PBE+D4 run on Al5As3P2 (space group R3m, #160), (11-20) slab, 4.0-Å-thick slab finished: electron affinity = 3.7 eV
DFT-PBE run on CuPt-type AlInP2, (11-20) slab, 6.1-Å-thick slab finished: electron affinity = 4.8 eV